Calculated properties

DFT-r2SCAN predicts that GeRhSc<sub>2</sub>Si (C2/m) has an absorptive part of the interband relative permittivity at 0.5 eV of 46, an absorptive part of the interband relative permittivity at 0.75 eV of 28, an absorptive part of the interband relative permittivity at 1 eV of 23, an absorptive part of the interband relative permittivity at 1.25 eV of 20, an absorptive part of the interband relative permittivity at 1.5 eV of 22 and an absorptive part of the interband relative permittivity at 2 eV of 17.
DFT-r2SCAN gives Cu8ZnAl4 (Pmm2) an absorptive part of the interband relative permittivity at 3 eV of 12 and an absorptive part of the interband relative permittivity at 5 eV of 6.0.
DFT-r2SCAN predicts that Ga<sub>4</sub>Rh<sub>2</sub>Sr<sub>3</sub> (C2/m) has an absorptive part of the interband relative permittivity at 3 eV of 8.0 and an absorptive part of the interband relative permittivity at 5 eV of 4.4.
DFT-r2SCAN predicts that La<sub>2</sub>MgPd<sub>3</sub>Si<sub>4</sub> (P-4m2) has an absorptive part of the interband relative permittivity at 3 eV of 10 and an absorptive part of the interband relative permittivity at 5 eV of 7.3.
DFT-r2SCAN gives CaGa<sub>5</sub>Ru (P4/mmm) an absorptive part of the interband relative permittivity at 3 eV of 15 and an absorptive part of the interband relative permittivity at 5 eV of 6.4.
r2SCAN+rVV10 predicts that InTaSe4 (C2/m) has an absorptive part of the interband relative permittivity at 0.5 eV of 12, an absorptive part of the interband relative permittivity at 0.75 eV of 4.4, an absorptive part of the interband relative permittivity at 1 eV of 2.1, an absorptive part of the interband relative permittivity at 1.25 eV of 13, an absorptive part of the interband relative permittivity at 1.5 eV of 16 and an absorptive part of the interband relative permittivity at 2 eV of 15.
DFT-r2SCAN gives La2ZnAl7 (P-4m2) an absorptive part of the interband relative permittivity at 0.5 eV of 49, an absorptive part of the interband relative permittivity at 0.75 eV of 47, an absorptive part of the interband relative permittivity at 1 eV of 42, an absorptive part of the interband relative permittivity at 1.25 eV of 35, an absorptive part of the interband relative permittivity at 1.5 eV of 29 and an absorptive part of the interband relative permittivity at 2 eV of 29.
DFT-r2SCAN predicts that V5Ge2As (I4/mcm) has an absorptive part of the interband relative permittivity at 0.5 eV of 87, an absorptive part of the interband relative permittivity at 0.75 eV of 39, an absorptive part of the interband relative permittivity at 1 eV of 30, an absorptive part of the interband relative permittivity at 1.25 eV of 23, an absorptive part of the interband relative permittivity at 1.5 eV of 24 and an absorptive part of the interband relative permittivity at 2 eV of 22.